Computed values

monoclinic Ag2CdGeSe3Te [#8], +0.8% isotropic strain within the (010) plane / DFT-r2SCAN / a-axis length 8.643 Å / b-axis lattice constant 8.349 Å / lattice constant c 7.507 Å / ρ 5.676 g/cm³ / average nearest-neighbor distance ⟨d_NN⟩ 2.521 Å / shortest Te nearest-neighbour distance 2.608 Å
orthorhombic KSnH [#40] / N12-SX / calculated bandgap energy 0.97 eV
trigonal BaSrAl2Ga2O8 [#147] / DFT-PBEsol / average electron effective mass 0.38 m₀
triclinic Mg5ZnTeS2Se3 [#1] / DFT-r2SCAN / mean bond length at the Te site for 4-fold coordination 2.736 Å
MgLu2O4 [Fd-3m] / DFT-PBEsol / calculated bandgap energy 3.49 eV
YCu2Al3 [P6/mmm] / DFT-PBEsol / formation energy per atom -0.45 eV per atom
trigonal In2CF2 [#164] / DFT-r2SCAN / a-axis length 3.582 Å / lattice constant c 5.896 Å / ρ 7.088 g/cm³ / average nearest-neighbor distance ⟨d_NN⟩ 2.356 Å
trigonal Mn2Fe7 [#162] / DFT-r2SCAN (remark: not the ground state; doubtful) / ρ 9.210 g/cm³ / average nearest-neighbor distance ⟨d_NN⟩ 2.416 Å / a-axis length 4.194 Å / lattice constant c 5.927 Å
rhombohedral chromium(III) fluoride [#167] / DFT-HSE06 / magnetic moment 0.75 μB/atom
monoclinic Hf2ZrSSe5 [#8], -2% isotropic strain within the (001) plane / rVV10 / E_strain 8.715 meV per atom / average of the two in-plane principal stresses (tension taken as positive) -2.834 GPa
ZrHfO4 [I41/a] / DFT-PBEsol / formation energy per atom -3.57 eV per atom
tetragonal Ta2Ni4Al3Ge3 [#139] / PBEsol+DMFT / largest persistent d-electron local moment in the paramagnet 0.000 μB / largest unscreened (instantaneous) d-shell local moment 0.919 μB / mass enhancement m*/m 1.053
tetragonal Zr2AuCd [#99] / DFT-r2SCAN / density of states within about 0.2 eV of the Fermi energy 0.335 states/eV per atom / average Fermi velocity 5.198 10⁵ m/s / Drude ħω_p (rms average over x, y and z) 3.550 eV / in-plane Drude plasma frequency 4.059 eV / free-carrier plasma energy in the c direction 2.204 eV / ⟨ρλ⟩ (orientational average) 23.76 10⁻¹⁶ Ω m²
tetragonal Sr2ScO3Cl [#129], -1.5% [110] uniaxial strain / SevenNet-l3i5+D3(BJ) (machine-learned potential) / mean atomic volume 16.6 Å³ per atom
rhombohedral CsLaIn2I6 [#146], ε_biax = +1.6% in the (0001) plane, all other strains zero / DFT (LDA) / E_strain 2.156 meV per atom / average of the two in-plane principal stresses (tension taken as positive) 0.456 GPa
cubic K2SBr6 [#225] / PET-MAD-S 1.6 (machine-learned potential) / bulk elastic modulus 15 GPa